{"compound": "hexagonal Ga₂La", "space_group": "P6/mmm", "method": "r2SCAN+rVV10", "bulk elastic modulus [GPa]": 76}